crystal, symmetry, case, functional, remark, result
triclinic sodium molybdenum oxide NaMoO₂, "P1̄, triclinic", "Ta on the Mo site (site 2 of 2), 1 in 8", PBEsol, -, density of states within about 0.4 eV of the Fermi energy 0.158 states/eV per atom
hexagonal Ti₅Si₃, -, -, LDA, -, density of states within about 0.4 eV of the Fermi energy 0.740 states/eV per atom
orthorhombic intermetallic Pd₈AuZn₂, "Immm, orthorhombic", "Cd on the Zn site, 1 in 6", PBEsol, -, density of states within about 0.4 eV of the Fermi energy 0.958 states/eV per atom
tetragonal calcium gold germanide CaAu₂Ge₂, "I4/mmm, tetragonal", "neutral H interstitial, 25-atom cell", PBEsol, -, density of states within about 0.4 eV of the Fermi energy 0.305 states/eV per atom
body-centered cubic Au, -, "substitutional Be, 1 in 32", r2SCAN-L, -, density of states within about 0.4 eV of the Fermi energy 0.290 states/eV per atom
NbW3, P42/mmc, -, r²SCAN, -, density of states within about 0.4 eV of the Fermi energy 0.620 states/eV per atom
trigonal titanium nickel silicide TiNi₂Si₆, "P3̄m1, trigonal", "neutral Ni vacancy, 36-atom cell", vdW-DF-cx, -, density of states within about 0.4 eV of the Fermi energy 0.394 states/eV per atom
L12 Ru₃Nb, -, "La on the Nb site, 1 in 8", PBEsol, -, density of states within about 0.4 eV of the Fermi energy 1.132 states/eV per atom
triclinic Cu₄Ge₂S₂Te₃Se, "P1, triclinic", -, PBEsol, -, density of states within about 0.4 eV of the Fermi energy 0.306 states/eV per atom; formation energy referenced to the Imm2 phases of Cu₂GeSSe₂ and Cu₂GeSTe₂ 6.509 meV per atom
UOS, P4/nmm, "As substituting for S, 1 in 8", HSE06, doubtful, density of states within about 0.4 eV of the Fermi energy 0.200 states/eV per atom; spin polarization ratio near the Fermi energy 73.08 %
cubic intermetallic Sc₂RuCo, "Fm3̄m, cubic", "Al on the Co site, 1 in 8", LDA, -, density of states within about 0.4 eV of the Fermi energy 0.598 states/eV per atom
hexagonal titanium cobalt silicide TiCoSi, "P6̄2m, hexagonal", "Ag on the Co site, 1 in 9", HSE06, -, density of states within about 0.4 eV of the Fermi energy 0.335 states/eV per atom
hexagonal intermetallic Rh₃Cu, "P6̄m2, hexagonal", -, r2SCAN+SOC, -, density of states within about 0.4 eV of the Fermi energy 1.419 states/eV per atom
Rh4Cu2B3, Amm2, "neutral B-on-Rh antisite (site 3 of 4), 36-atom cell", BEEF-vdW, -, density of states within about 0.4 eV of the Fermi energy 0.324 states/eV per atom
MoSi2C3, P63mc, "neutral Cu interstitial, 48-atom cell", optB88-vdW, -, density of states within about 0.4 eV of the Fermi energy 0.341 states/eV per atom
Ru9Ir5, P3m1, "Co substituting for Ru (site 4 of 9), 11.1% Co", TASK, -, density of states within about 0.4 eV of the Fermi energy 0.841 states/eV per atom; spin polarization ratio near the Fermi energy -3.74 %; largest single-site spin moment (m_max) 2.076 Bohr magnetons